DFT results

Formula & Symmetry & Case & Theory & Formation enthalpy [eV] \\
\hline
trigonal MgLaPt & P31m, #157 & neutral C interstitial, 27-atom supercell, elemental reference states & DFT (PBEsol) & 1.36 \\